{"compound": "orthorhombic palladium monogermanide", "system": "(010)-oriented surface, 3.6 Å film", "method": "r2SCAN", "surface energy σ [J m-2]": 1.00}